1. In3GaSe3S, two-dimensional (2D) nanosheet, biaxial in-plane strain ε = -0.75%: PET-OMAD-S (machine-learned potential) energy relative to the unstrained cell 0.873 meV/atom, mean in-plane stress, positive in tension -0.576 N/m
2. Fe5Pt3 in Cmmm: DFT (PBE) formation energy -0.14 eV/atom
3. In2B2SbAs2P in Pmm2: DFT (PBE) density 5.357 g/cm³, mean distance to the nearest neighbour 2.297 Å, lattice constant a 3.834 Å, lattice constant b 7.627 Å, lattice constant c 5.871 Å, mean distance from the B site to its 4 nearest neighbours 2.225 Å
4. Sn2GeC in P-4m2: vdW-DF2 transverse speed of sound in a polycrystal 2.260 km/s, elastic Debye temperature 252.6 K
5. HfZrO4 in Pc, (001) biaxial strain, ε∥ = -2.4%, ε⊥ = 0: PET-OMAD-S (machine-learned potential) (remark: without LO-TO splitting) highest zone-center phonon frequency 749 cm-1
6. Be3ZnS2Se2 in I4/mmm: DFT (PBE) volume 15.0 Å³/atom
7. LuYO3 in P3m1: MACE-MPA-0 (machine-learned potential) volume 13.3 Å³/atom
8. SnPbSi6 in R3m: PET-MAD-S 1.6 (machine-learned potential) (remark: without LO-TO splitting) highest zone-center phonon frequency 456 cm-1
9. LaLuO3 in P3m1: DFT (PBEsol) volume 14.3 Å³/atom
10. Sc2TiBiO6 in R3, under biaxial strain of +0.8% in the (11-20) plane: DFT (PBEsol) largest spin moment on one atom 0.316 μB, energy relative to the unstrained cell 0.826 meV/atom, mean in-plane stress, positive in tension 1.576 GPa
11. hexagonal WO3 in P6/mmm: DFT-LDA mean electron effective mass 0.24 m_e; vs measured: WO3 (P21/c): electron mass = 0.9 m_e (298 K, approximate value)
12. Fe5Co4Pd in P4/mmm: MACE-MPA-0 (machine-learned potential) bulk modulus 191 GPa